First-principles data

Formula  System  Theory  Remark  Result
a 3-atom Pd cluster on Si(100)-(2×1), with one H on each dimer atom  lowest form found, including any reaction with the surface  rev-vdW-DF2  the same calculation in r2SCAN+rVV10 missed its lab check; an atom lies within the surface; it reacts with the surface, and a lower structure may well be missing  binding energy per atom against isolated adatoms (positive if bound) 0.08 eV; energy per atom relative to the bulk metal 0.36 eV; binding energy per atom against free atoms (positive if bound) 3.67 eV
a 5-atom Zn cluster on β-Si3N4(10-10) with 4.5 NH2 and 4.5 NH per nm²  lowest form found, unreacted with the surface  rev-vdW-DF2  the same calculation in r2SCAN+rVV10 missed its lab check  binding energy per atom against isolated adatoms (positive if bound) 0.18 eV; energy per atom relative to the bulk metal 0.73 eV; binding energy per atom against free atoms (positive if bound) 0.38 eV; energy to split into adsorbed clusters of 3 and 2 atoms 0.72 eV
a 4-atom Nb cluster on α-cristobalite SiO2(101) with 4.9 single silanols per nm²  lowest form found, unreacted with the surface  HSE06+D3(BJ)//r2SCAN+rVV10  the same calculation in r2SCAN+rVV10 missed its lab check; may include a change of the surface itself; rests on an intact structure that is metastable against reacting with the surface; a lower structure may have been missed  binding energy per atom against isolated adatoms (positive if bound) 2.40 eV; binding energy per atom against free atoms (positive if bound) 3.46 eV; energy to split into adsorbed clusters of 2 and 2 atoms 3.65 eV
Ti_3 cluster on the clean distorted cubic TaN(100) surface  most stable configuration found, no reaction with the surface  GGA-PBEsol  the same calculation in r2SCAN+rVV10 missed its lab check; the intact adatom is only metastable; rests on an intact structure that is metastable against reacting with the surface; a soft, vacancy-free slab, unlike the real crystal  binding energy per atom against isolated adatoms (positive if bound) 0.79 eV; energy to detach one atom as an isolated adatom 1.11 eV
Nb_6 cluster on the clean α-Al2O3(0001) surface  most stable configuration found, no reaction with the surface  HSE06+D3(BJ)//r2SCAN+rVV10  the same calculation in r2SCAN+rVV10 missed its lab check  binding energy per atom against isolated adatoms (positive if bound) 1.65 eV; binding energy per atom against free atoms (positive if bound) 4.85 eV; energy to split into adsorbed clusters of 4 and 2 atoms 2.61 eV
zinc cluster (n = 5) on a bare RuO2(110) substrate  most stable configuration found, no reaction with the surface  RPBE  the same calculation in r2SCAN+rVV10 missed its lab check; the slab's magnetism may be an artefact  binding energy per atom against isolated adatoms (positive if bound) 0.32 eV; energy to detach one atom as an isolated adatom 0.28 eV; energy per atom relative to the bulk metal -0.09 eV; binding energy per atom against free atoms (positive if bound) 0.83 eV; energy to split into adsorbed clusters of 3 and 2 atoms -0.47 eV